Computed values

a free-standing (-111) film of 6 cation layers cut from monoclinic (P21/c) ZrO2, with 2 H2O taken up on each face, doped with 1 Al for Zr and 1 interstitial H per 44 Å² cell, dopants in the second cation layer by r²SCAN+rVV10 (remark: not checked against measurements) → E_sol (from α-Al2O3 and H2O, releasing m-ZrO2) 0.957 eV per Al